Q: What does r2SCAN+D4 give for YSc3Hf5Ge8Se24 (space group Cm)?
A: The G is 24 GPa and the Young's modulus E is 57 GPa.

Q: What does DFT-r2SCAN give for VFe3B4 (space group Pmmn)?
A: The G is 192 GPa and the Young's modulus E is 460 GPa.